DFT results

| formula | system | functional | remark | log₁₀ of the equilibrium fractional surface coverage of the undissociated molecule at 250 °C, reactions excluded |
|---|---|---|---|---|
| bare W(110) | SiH3(NSi2H6) adsorbed on a full inhibitor layer of (dimethylamino)trimethylsilane (bound by SiMe3(NMe2) → SiC5H14N* + ½ H2; 2.0 per nm²), 1.48 nm² cell, gas at 10 Pa | transition-state theory on rev-vdW-DF2//r²SCAN+rVV10 | not checked against measurements; the inhibitors move aside, over an unknown barrier; with estimated vibrations | 0.0 |
| methylated amorphous SiO₂ as a model for SiOCH, with 2.8 Si–CH₃ nm⁻² and 1.4 OH nm⁻² | tricarbonyl(1,3-cyclohexadiene)ruthenium adsorbed on a full inhibitor layer of acetic acid (bound by AcOH + OH* → C2H3O2* + H2O; 0.7 per nm²), surface cell area 1.45 nm², p = 10 Pa | transition-state theory on r²SCAN+rVV10 | not checked against measurements; one patch of a glass that a learned potential made; the slab may have a lower form; with estimated vibrations | -9.3 |
| clean molybdenum (110) surface | (cyclopentadienyl)tris(dimethylamido)hafnium adsorbed, surface cell area 1.12 nm², p = 10 Pa | transition-state theory on optB88-vdW//r²SCAN+rVV10 | not checked against measurements | 0.0 |
| amorphous TiO₂ with 4.1×10¹⁴ OH/cm² | aniline adsorbed, surface cell area 1.46 nm², p = 10 Pa | transition-state theory on optB88-vdW//r²SCAN+rVV10 | not checked against measurements; one patch of a glass that a learned potential made | -1.7 |